Calculated properties

## V$_{4}$CrRh (P2/m)
DFT-r2SCAN results
volume: 12.9 Å³ per atom

## NbMo$_{17}$C$_{9}$ (Cm)
r²SCAN+rVV10 results
density of states within about 0.4 eV of the Fermi level: 0.595 states/eV per atom

## CeRuAsO(1 0 0) (P4/nmm), 4.1-Å-thick slab
MS-B86bl results
density of states within about 0.2 eV of the Fermi level: 0.955 states/eV per atom
spin polarisation near the Fermi level: 28.19 %
largest spin moment on one atom: 0.510 μB

## Hf$_{3}$Zr$_{2}$TaN$_{6}$ (P3m1)
r²SCAN+rVV10 results
remark: doubtful: it includes the strain energy of another functional's geometry
energy of formation: -1.91 eV per atom

## ordered HgSe$_{0.5}$Te$_{0.5}$(1 1 0) (Pmn2$_{1}$), 12.0-Å-thick slab
LAK results
remark: doubtful: it includes the strain energy of another functional's geometry
surface energy: 0.16 J/m²

## Ta7Ir (Pm-3)
AM05 results
density of states within about 0.4 eV of the Fermi level: 0.876 states/eV per atom

## erbium orthochromite (ErCrO$_{3}$) (Pnma), (1 0 0) slab, 5.5-Å-thick slab
DFT-PBEsol results
surface energy: 1.47 J/m²

## Sr$_{2}$SnS$_{3}$(1 1 0) (C2/c), 10.8-Å-thick slab
DFT-PBEsol results
electron affinity: 2.02 eV